Computed values

We ran hybrid DFT (HSE06) on Vac$_{Ir}^{0}$ in Sc$_{4}$Ir$_{2}$Pt [R-3m, No. 166] (28-atom supercell, elemental reference states) (remark: doubtful: it includes the strain energy of another functional's geometry) and found that its defect formation enthalpy ΔH$_{f}$ is 3.0 eV.
When a neutral Ge vacancy (site 2 of 3) in IrGe2 [C2/m] (36-atom cell, Ge-rich) is calculated with AM05 (remark: doubtful: it includes the strain energy of another functional's geometry), the defect formation enthalpy ΔH$_{f}$ is 2.1 eV.
We ran PET-MAD-S 1.6 (machine-learned potential) on a neutral Al vacancy in Mg3AlB8 [P6/mmm] (48-atom cell, from the pure elements) and found that its defect formation enthalpy ΔH$_{f}$ is 1.9 eV.
When Vac$_{Nb}^{0}$ (site 1 of 2) in Nb$_{2}$Mo$_{4}$IrAl [Pm, No. 6] (32-atom supercell, elemental reference states) is calculated with PET-OMAD-S (machine-learned potential) (remark: doubtful: the cell isn't fully relaxed), the defect formation enthalpy ΔH$_{f}$ is 3.5 eV.